Simulation summary

According to RPBE//rev-vdW-DF2, CH2 adsorbed on Si-terminated PtSi(011) (axes b < a < c) precovered with 3.8 CH3 per nm² (cell cross-section 1.58 nm^2) (remark: the same calculation in rev-vdW-DF2 missed its lab check on clean surfaces) has an energy of formation from CH4(g) and H2(g) of 1.33 eV.

At the RPBE//rev-vdW-DF2 level, CH3N(CH2)CH3/RuAl(110) with mixed Al/Ru termination (remark: the same calculation in rev-vdW-DF2 missed its lab check) shows an energy of formation from CH4(g), NH3(g) and H2(g) of 3.53 eV.

According to optB88-vdW//rev-vdW-DF2, C2H5 adsorbed on N(CH3)2-precovered Mo(110) with 4.5 N(CH3)2 per nm² (cell cross-section 1.12 nm^2) (remark: the same calculation in rev-vdW-DF2 missed its lab check on clean surfaces; the layer rearranges into a higher form than its reference, and a lower one may exist) has an energy of formation from CH4(g) and H2(g) of 1.12 eV and a weakening of adsorption relative to the clean surface (positive if weaker) of 0.63 eV.

According to r²SCAN+rVV10//rev-vdW-DF2, Al(N(CH3)2)(C2H5) adsorbed on the Al-terminated (110) surface of D0₂₃ ZrAl3 (remark: the same calculation in rev-vdW-DF2 missed its lab check) has a formation energy referenced to solid Al and gas-phase CH4, NH3 and H2 of 1.52 eV.

According to RPBE on r²SCAN geometries, V_Rh× in cubic rhodium aluminide (Pm-3m) (remark: not checked against measurements) has a formation energy relative to bulk Rh of 1.82 eV.

At the HSE level, O vacancy in the vicinity of the a-HfO2/a-La2O3 interface (site in the amorphous HfO2 film, 5.4 Å off interface 1, CN = 3 (Hf), electron chemical potential at the a-La2O3 VBM, with respect to O2 molecules) (remark: one site in one model; not checked against measurements) shows an E_form(q = 0) of 5.95 eV and an E_form(q = -2) of 14.11 eV.

At the HSE level, O-site F in amorphous In-Ga mixed oxide ([In]:[Ga] = 2:1) (averaged over 5 sites with the defect anion coordinated by 1 In and 1 Ga, EF at the CBM, referenced to ½F2 and ½O2) (remark: a learned potential made the glass; not checked against measurements) shows an E_form, charge state +1 of -1.34 eV.

At the HSE level, near-interfacial O_i defect in an a-HfO2/a-InGa3Zn2O8 stack (0.7 Å into the amorphous HfO2 from interface 1, bonded to 2 O in charge +2 and to 2 Hf + 2 Zn in charge -2, EF at the VBM of amorphous InGa3Zn2O8, vs. O2 molecules) (remark: one site in one model; not converged with the cell's size; not checked against measurements) shows an E_form(q = +2) of -1.85 eV and an E_form(q = +1) of -0.61 eV.

At the optB88-vdW//rev-vdW-DF2 level, NiI adsorbed on Al-terminated NiAl(100) (remark: the same calculation in rev-vdW-DF2 missed its lab check) shows a formation energy w.r.t. Ni(s) + HI(g) + H2(g) of -2.64 eV.

At the r²SCAN level, the As_Al substitutional defect near the Al2O3/In0.5Ga0.5As(001) interface (cation-terminated In0.5Ga0.5As face) (1.5 Å into the amorphous Al2O3 from interface 1, the upper cation-terminated (001) face of In0.5Ga0.5As against Al2O3, at a site bonded to 4 O, Fermi level at the VBM of In0.5Ga0.5As, against grey As and fcc Al) (remark: one site in one model; includes a wider rearrangement of the stack; not converged with the cell's size; not checked against measurements) shows an E_form(q = -2) of 6.66 eV.

According to RPBE//rev-vdW-DF2, CH3CHOH adsorbed on CH2CHCHCH2-precovered Ru(0001) with 2.0 CH2CHCHCH2 per nm² (cell cross-section 1.02 nm^2) (remark: the same calculation in rev-vdW-DF2 missed its lab check on clean surfaces) has an energy of formation from CH4(g), H2O(g) and H2(g) of 2.77 eV and a weakening of adsorption relative to the clean surface (positive if weaker) of 0.31 eV.

According to RPBE//rev-vdW-DF2, atomic H adsorbed on Al-terminated θ-CuAl2(001) precovered with 2.2 hfac per nm² (1.83 nm² cell, hfac: hexafluoroacetylacetonate) (remark: the same calculation in rev-vdW-DF2 missed its lab check on clean surfaces; the layer rearranges into a lower form than its reference; the search may have missed a lower arrangement of the layer) has a ΔEf (vs. H2(g)) of -0.03 eV.

At the r²SCAN level, interstitial O near SiO2 on Si-strained Si0.5Ge0.5(001) (7.0 Å into the Si0.5Ge0.5 from interface 2, bonded to 2 Si at charge 0, Fermi level at the VBM of Si0.5Ge0.5, against O2 molecules) (remark: one site in one model; not converged with the cell's size; not checked against measurements) shows an E_form(q = 0) of -3.06 eV.

According to r²SCAN, interstitial C near the polar-face SiO2/4H-SiC interfaces, model 3 (0.6 Å into the amorphous SiO2 from interface 2, the C face, (000-1), of 4H-SiC against SiO2, bonded to 1 C + 1 O at charge +2, bonded to 1 C + 1 H + 2 Si at charge -2, Fermi level at the VBM of 4H-SiC, against graphite) (remark: one site in one model; includes a wider rearrangement of the stack; the defect moves or rebonds away from this site; not converged with the cell's size; not checked against measurements) has an E_form(q = +1) of 2.31 eV.

At the HSE level, an N vacancy near the interface of pseudomorphic Al0.5Ga0.5N on GaN(0001) (4.2 Å into the GaN from interface 1, the Ga face, (0001), of GaN against Al0.5Ga0.5N, at a site bonded to 4 Ga, Fermi level at the VBM of GaN, against N2 molecules) (remark: one site in one model; not checked against measurements) shows an E_form(q = +3) of 0.14 eV, an E_form(q = +2) of 0.65 eV, an E_form(q = +1) of 1.07 eV, an E_form(q = 0) of 4.18 eV and an E_form(q = -1) of 7.34 eV.

According to rev-vdW-DF2, AlClI* on Al-terminated Ni2Al3(10-11) (remark: this method missed its lab check) has a formation energy referenced to solid Al and gas-phase HCl, HI and H2 of -3.50 eV.